amorphous InGaZnO4 (cooled at 270 K/ps), Zn atom (bonded to 5 O; 3.55 Å from the defect) at interstitial H (charge +1; as a hydroxyl; nearest metals Ga at 2.3 Å, In at 2.5 Å, Ga at 2.5 Å, Zn at 2.6 Å and Ga at 2.7 Å) by DFT-r2SCAN (remark: not checked against measurements; a learned potential made the glass; without the cell's charged background, about 0.2 eV higher per unit of positive charge; with the core hole its sign may differ) => initial-state Zn 1s core-level shift (CLS) from the mean Zn binding energy in the defect-free film 0.28 eV, initial-state zinc 1s core-electron binding energy minus that of the same atom without the defect 0.09 eV